Calculated properties

We ran r²SCAN on YScCuIn [F-43m] and found that its V/N is 22 Å³/atom.
We ran r2SCAN+rVV10 on monoclinic TmSc₂In₃Se₆ [C2/m, monoclinic] and found that its VB1–VB2 splitting is 1.52 eV.
When Ca2Ag5Al4 [Fmmm] is calculated with r²SCAN, the absorption cross section per particle volume (C_abs/V) for a small sphere immersed in water, 400 to 700 nm is 25 μm²/μm³ and the absorption cross section per particle volume (C_abs/V) for a small sphere immersed in water, 700 to 1350 nm is 4.5 μm²/μm³.
When monoclinic LaAlSe₃ [C2/m, monoclinic] is calculated with r2SCAN+rVV10, the magnitude of e²qQ/h at the Al site is 6.45 MHz and the highest NQR transition frequency for Al is 1.75 MHz.
We ran r²SCAN on orthorhombic BaYAg₁₀ [Pmmm, orthorhombic] and found that its average Bader volume of Ba is 27.0 Å3, its average Bader volume of Y is 18.6 Å3 and its average Bader volume of Ag is 21.2 Å3.
When tetragonal Sc₅Mg₂Ir₂Au [P4/mbm, tetragonal] is calculated with r²SCAN, the Sc–Ir nearest-neighbor distance is 2.61 Å, the Sc–Au nearest-neighbor distance is 2.93 Å and the Mg–Ir nearest-neighbor distance is 3.02 Å.
We ran r2SCAN+U+rVV10 on triclinic C₁₄H₂₈CoN₂O₁₂ [P1̄, triclinic] and found that its average electron effective mass is 9.20 m_e.
When trigonal Cs₃SrPb₂Cl₉ [P3̄m1, trigonal] is calculated with r2SCAN+rVV10, the ab-plane effective electron mass is 0.54 m_e and the electron effective mass along c is 1.2 m_e.
When aubertite (CuAl(SO₄)₂Cl·14H₂O) is calculated with r2SCAN+rVV10, the average electron effective mass is 12.00 m_e.
When tetragonal Sr₂Au₄GaGe₃ [P4̄m2, tetragonal] is calculated with r²SCAN, the real dielectric function ε_1(633 nm) is -4.4 and the imaginary part of the dielectric function at 633 nm is 13.
We ran r²SCAN on monoclinic Ta₂Mn₄Al₃C₃ [C2/c, monoclinic] and found that its Ta 5d partial density of states at the Fermi level per eV per Ta atom is 0.50, its Mn 3d partial density of states at the Fermi level per eV per Mn atom is 0.70, its Al 3p partial density of states at the Fermi level per eV per Al atom is 0.11 and its C 2p partial density of states at the Fermi level per eV per C atom is 0.10.
We ran r²SCAN on orthorhombic Ag₅AuZn₆ [Immm, orthorhombic] (remark: metallic, and in good metals electrons carry most of the heat) and found that its Pugh's ductility index (B/G) is 4.78, its longitudinal acoustic velocity is 3.75 km/s, its v_t is 1.52 km/s, its average sound velocity is 1.72 km/s, its Θ_D is 205 K and its lower limit of lattice thermal conductivity is 0.61 W m-1 K-1.
We ran r2SCAN+rVV10 on monoclinic Na₂SrPuBr₈ [P2/m, monoclinic] and found that its magnitude of m_s(Pu) with SOC is 3.83 μ_B.
We ran r²SCAN on ThPa2O7 [R-3m] and found that its electron effective mass m_n* (density of states) is 13 m_e, its N_C (300 K) is 1.1e+21 per cm³, its energy separation to the next conduction band is 0.01 eV, its m_h* is 3.9 m_e, its m_h* (DOS) is 13 m_e and its hole effective density of states (Nv) at 300 K is 1.1e+21 per cm³.
When monoclinic Na₃LaEr₂S₆ [C2/m, monoclinic] is calculated with r²SCAN (remark: 4f levels left out), the E_hull is 10 meV per atom and the density is 4.37 g cm⁻³.
We ran r²SCAN on orthorhombic Ca₃O₂(AsO₄) [Cmc2₁, orthorhombic] and found that its shear modulus is 35.9 GPa, its modulus of elasticity is 92.8 GPa, its Poisson's ratio is 0.29, its density is 3.42 g cm⁻³, its B is 73.5 GPa and its elastic anisotropy index Aᵁ is 0.63.
We ran r2SCAN+rVV10 shifted to the HSE06 gap on rhombohedral TlCmS₂ [R3̄m, rhombohedral] and found that its ordinary refractive index at 589 nm is 2.87 and its n (E ∥ c, λ = 589 nm) is 2.85.
When monoclinic AgCoF₅ [C2/m, monoclinic] is calculated with r2SCAN+U, the 4d orbital population per Ag atom (occupied states) is 9.3, the centroid of the occupied Ag 4d PDOS (E_VBM = 0) is -2.26 eV, the 3d orbital population per Co atom (occupied states) is 6.6, the centroid of the occupied Co 3d PDOS (E_VBM = 0) is -5.04 eV, the 2p orbital population per F atom (occupied states) is 5.7 and the centroid of the occupied F 2p PDOS (E_VBM = 0) is -3.17 eV.
When tetragonal Tl₃FeCl₅ [I422, tetragonal] is calculated with HSE, the size of the largest magnetic moment inside any iron atomic sphere is 3.48 μ_B.
When monoclinic La₄Ni₂Ag₃ [P2/m, monoclinic] is calculated with r²SCAN, the computed VBM–CBM gap is 0.0 eV.
We ran r2SCAN+rVV10 on rhombohedral Ca₆P₃N [R3̄, rhombohedral] and found that its VB1–VB2 splitting is 0.04 eV.
We ran r²SCAN on rhombohedral Th₃CmO₈ [R3̄m, rhombohedral] and found that its unscreened free-carrier plasma energy ħω_p is 1.07 eV, its minimum Drude plasma frequency over polarization directions is 0.02 eV, its lowest-energy plasmon is 0.59 eV, its spectral width of the transmission window above the plasmon is 0.74 eV, its solar absorptance at zero transmittance is 85 % and its luminous transmittance T_lum for a 10 nm thin film is 87 %.
When tetragonal Co₅SiB₂ [I4/mcm, tetragonal] is calculated with r²SCAN, the imaginary part of the interband dielectric function at 3 eV is 12 and the imaginary part of the interband dielectric function at 5 eV is 8.2.
When LiLa2Ge4Si2 [Cmmm] is calculated with r²SCAN, the average Bader charge of Li is 0.82 e, the average Bader charge of La is 1.46 e, the average Bader charge of Ge is -0.48 e and the average Bader charge of Si is -0.91 e.
We ran r²SCAN on cubic MnRuRhSn [F4̄3m, cubic] and found that its maximum spin moment within an atomic sphere is 3.95 μ_B.
We ran r2SCAN+U on triclinic MgCrP₂O₇ [P1̄, triclinic] and found that its elastic tensor component C44 is 34.2 GPa, its elastic tensor component C55 is 25.2 GPa, its elastic tensor component C66 is 57.2 GPa, its elastic tensor component C14 is 6.9 GPa, its elastic tensor component C15 is -15.6 GPa and its elastic tensor component C16 is -3.1 GPa.
We ran r2SCAN+U on rhombohedral FrNi(CO₃)₂ [R3̄, rhombohedral] and found that its plasma frequency is 1.24 eV, its rms band velocity at the Fermi level is 2.06 ×10⁵ m/s, its resistivity–mean free path product (ρλ) is 66.1 ×10⁻¹⁶ Ω m², its lowest free-carrier plasma energy is 0.14 eV, its maximum plasma energy ħω_p is 1.51 eV and its ρ × λ (best axis) is 44.3 ×10⁻¹⁶ Ω m².
When Sn-119 Mossbauer data on orthorhombic Sr₃Al₂Sn₂ [Immm, orthorhombic] is calculated with r²SCAN, the isomer shift (IS) at the Sn site relative to CaSnO₃ or SnO₂ is 1.82 mm/s, the Sn Mössbauer ΔE_Q is 0.43 mm/s, the EFG V_zz (Sn) is -4.99 ×10²¹ V/m² and the EFG asymmetry parameter η at the Sn site is 0.47.
When monoclinic Hf₄CuSi₄ [C2/m, monoclinic] is calculated with r²SCAN, the E_form is -0.8 eV atom⁻¹.
When NpI2Br2 [P2/m] is calculated with r2SCAN+rVV10, the average electron effective mass is 20.00 m_e.
When monoclinic AsP [P2/m, monoclinic] is calculated with r2SCAN+rVV10, the elastic tensor component C44 is 8.7 GPa, the elastic tensor component C55 is 6.4 GPa, the elastic tensor component C66 is 49.5 GPa, the elastic tensor component C15 is 1.7 GPa, the elastic tensor component C25 is 3.9 GPa and the elastic tensor component C35 is -2.7 GPa.
We ran r2SCAN+rVV10 on hexagonal Ba₂Au₂BiSb [P6̄m2, hexagonal] and found that its 6p orbital population per Bi atom (occupied states) is 4.4, its E_F-referenced center of mass of the occupied Bi 6p partial DOS is -2.65 eV, its 5s orbital population per Sb atom (occupied states) is 1.8, its E_F-referenced center of mass of the occupied Sb 5s partial DOS is -9.70 eV, its 5p orbital population per Sb atom (occupied states) is 4.4 and its E_F-referenced center of mass of the occupied Sb 5p partial DOS is -2.78 eV.